Calculated properties

We ran PBEsol on a (11-20)-oriented surface of Pt2AgCu4 in R3m, no. 160 (5.4 Å thick film) and found that its density of states within about 0.2 eV of the Fermi level is 0.375 states/eV per atom.

When NiCu2Al3 in P4/mmm is calculated with r2SCAN, the density of states within about 0.2 eV of the Fermi level is 0.207 states/eV per atom.

We ran PBEsol on a (10-10)-oriented surface of AgMnSe2 in P-3m1, no. 164 (13.0 Å thick film) and found that its net moment is 1.00 μB per atom.

When Zr3Pd4As4 in I-42m, no. 121 is calculated with PBEsol, the mean electron mass is 0.40 electron masses.

We ran SG4 on a thin film exposing the (10-10) face of Y3RhGa3Sn2 (slab thickness of about 12 Å, indexed in the ordered cell, Sn atoms nearest the surface replaced with Ge) and found that its density of states within about 0.2 eV of the Fermi level is 0.363 states/eV per atom.

We ran PBEsol+D3(BJ) on a sheet of Sn2Se3 in R-3m (2 layers) and found that its cleavage energy is 0.68 J/m².

When a substitutional Pt impurity at the Au site (11-fold site) in Au4Ag7 in P-6m2, no. 187 (1 in every 16 substituted) is calculated with optB86b-vdW (remark: doubtful: it includes the strain energy of another functional's geometry), the substitution energy is 0.11 eV.

When CsNdHgSe3 in Cmcm, no. 63 is calculated with HSE06, the largest spin moment on one atom is 3.029 μB.